formula  symmetry  system  theory  remark  equilibrium activation energy for diffusion by the vacancy mechanism, relative to its most stable site [eV]
copper (Cu)  Fm-3m  Sb solute  optB86b-vdW on r2SCAN geometries  the same calculation in r2SCAN missed its lab check on differences between solutes  1.55